Computed values

With r2SCAN+rVV10, we obtain for AtFeO2Sb (P21/m) a mh* (DOS) of 4.1 m_0, a valence-band effective DOS at 300 K of 2.1e+20 cm^-3 and an energy offset ΔE to the next same-spin valence band of 0.83 eV. Calculations on H2O12Si4Zn3 (P-1) with r2SCAN+rVV10 yield a mh* (DOS) of 12 m_0, a valence-band effective DOS at 300 K of 1e+21 cm^-3 and an energy separation ΔE to the next valence band of 0.00 eV. Calculations on BeF4Sn (P21/m) with r2SCAN+rVV10 yield a mh* (DOS) of 6.7 m_0, a valence-band effective DOS at 300 K of 4.3e+20 cm^-3 and an energy separation ΔE to the next valence band of 0.00 eV. With r2SCAN+rVV10, we obtain for BrClLu2S2 (Pmm2) a mh* (DOS) of 2.0 m_0, a valence-band effective DOS at 300 K of 7e+19 cm^-3 and an energy separation ΔE to the next valence band of 0.00 eV. With r2SCAN+rVV10, we obtain for C16H20Br4CdN6O8 (P-1) a mh* (DOS) of 6.7 m_0, a valence-band effective DOS at 300 K of 4.4e+20 cm^-3 and an energy separation ΔE to the next valence band of 0.01 eV. With HSE, we obtain for Tl-2212 (Ba2CaCu2O8Tl2) a mh* (DOS) of 2.9 m_0 and a valence-band effective DOS at 300 K of 1.2e+20 cm^-3. Calculations on Bi3Cl5O10Te4 (C2/m) with r2SCAN+rVV10 yield a mh* (DOS) of 5.1 m_0, a valence-band effective DOS at 300 K of 2.9e+20 cm^-3 and an energy separation ΔE to the next valence band of 0.30 eV. With r2SCAN+rVV10, we obtain for F6SnTi (P2/c) a mh* (DOS) of 4.7 m_0, a valence-band effective DOS at 300 K of 2.6e+20 cm^-3 and an energy separation ΔE to the next valence band of 0.00 eV. With r2SCAN+rVV10, we obtain for BiCl2F (Immm) a mh* (DOS) of 3.5 m_0, a valence-band effective DOS at 300 K of 1.6e+20 cm^-3 and an energy separation ΔE to the next valence band of 1.05 eV. With r2SCAN+rVV10, we obtain for Ga2InTe3 (C2/m) a mh* (DOS) of 1.5 m_0, a valence-band effective DOS at 300 K of 4.4e+19 cm^-3 and an energy separation ΔE to the next valence band of 0.10 eV. Calculations on InIrO4 (P21/c) with HSE yield a mh* (DOS) of 1.5 m_0 and a valence-band effective DOS at 300 K of 4.8e+19 cm^-3. With r2SCAN+rVV10, we obtain for C14H8AgN3O3 (P-1) a mh* (DOS) of 11 m_0, a valence-band effective DOS at 300 K of 8.8e+20 cm^-3 and an energy separation ΔE to the next valence band of 0.02 eV. Calculations on ordered Hf0.5Zr0.5Se3 (Pm) with r2SCAN+rVV10 yield a mh* (DOS) of 1.7 m_0, a valence-band effective DOS at 300 K of 5.4e+19 cm^-3 and an energy separation ΔE to the next valence band of 0.00 eV. Calculations on ClOV (Pmmn) with r2SCAN+U+rVV10 yield a mh* (DOS) of 13 m_0, a valence-band effective DOS at 300 K of 1.2e+21 cm^-3 and an energy offset ΔE to the next same-spin valence band of 0.00 eV.